Simulation summary

[DFT (r2SCAN)] quartz (silicon dioxide) in P3₂21, Zr(Si)–Hᵢ complex, net spin 1 μB at charge 0 and 0 μB at charge -1, in a metastable form at charge 0 (remark: one charge is never the lowest (negative U)): mass-weighted displacement ΔQ between charge states 0 and -1 = 3.93 amu^½ Å, maximum ionic displacement between the 0 and -1 charge states = 0.94 Å
[harmonic transition-state theory on RPBE//rev-vdW-DF2] Al(N(CH₃)₂)(EtCp)* → Al(N(CH₃)₂)* + (EtCp)* at the Al/Co-terminated CoAl(110) surface (remark: an adsorbate's ring lies on the surface, and has nearly left its metal; the program warned about an electronic state): 200 °C forward rate constant, log10(k/s⁻¹) = 12.5, 300 °C forward rate constant, log10(k/s⁻¹) = 12.8, 400 °C forward rate constant, log10(k/s⁻¹) = 13.0